Simulation summary

r²SCAN+rVV10 run on CaCsICl₂ (space group No. 63) finished: total magnetic moment per atom = 0.00 Bohr magnetons per atom
r²SCAN+rVV10 run on thallium fluoride (space group No. 63) finished: total magnetic moment per atom = 0.00 Bohr magnetons per atom
r²SCAN+rVV10 run on SnAgSb₃Te₃ (space group No. 160) finished: total magnetic moment per atom = 0.00 Bohr magnetons per atom
r²SCAN+rVV10 run on Sn₄CoLa₂ (space group No. 38) finished: total magnetic moment per atom = 0.00 Bohr magnetons per atom
r²SCAN+rVV10 run on Rb2Au3Zn3 (space group P3m1) finished: total magnetic moment per atom = 0.00 Bohr magnetons per atom
r²SCAN+rVV10 run on NaCaB₃F₁₂ (space group No. 149) finished: total magnetic moment per atom = 0.00 Bohr magnetons per atom
optB86b-vdW run on InGaS3 (space group P-3m1) finished: total magnetic moment per atom = 0.00 Bohr magnetons per atom
r²SCAN+rVV10 run on ZrHg₃Te₂Br₆ (space group No. 14) finished: total magnetic moment per atom = 0.00 Bohr magnetons per atom
r²SCAN run on CaLaH5 (space group I41md) finished: total magnetic moment per atom = 0.00 Bohr magnetons per atom
r²SCAN run on LiTaO2 (space group P63/mmc) finished: total magnetic moment per atom = 0.00 Bohr magnetons per atom
GGA-PBEsol run on SnNb₄HfC₄ (space group No. 166) finished: total magnetic moment per atom = 0.00 Bohr magnetons per atom
r²SCAN run on Ni₂TcHf₃Sb₃ (space group No. 119) finished: total magnetic moment per atom = 0.00 Bohr magnetons per atom
r²SCAN run on MoO₂Cl₂·H₂O (space group No. 31) finished: total magnetic moment per atom = 0.00 Bohr magnetons per atom
r²SCAN+rVV10 run on Mg₅CaSb₂As₂ (space group No. 164) finished: total magnetic moment per atom = 0.00 Bohr magnetons per atom
r²SCAN run on ordered Ba₀.₂₅Sr₀.₇₅Cu₂O₄ (space group No. 47) finished: total magnetic moment per atom = 0.00 Bohr magnetons per atom
r²SCAN+rVV10 run on KBaAs (space group P63/mmc) finished: total magnetic moment per atom = 0.00 Bohr magnetons per atom